Calculated properties

Within r2SCAN, RhLiRbCsBr6 [P3m1] is found to have a calculated Eg (direct) of 1.814 eV.
Within r2SCAN, ZrSi2C3 [Pmm2] is found to have a calculated Eg (direct) of 0.946 eV.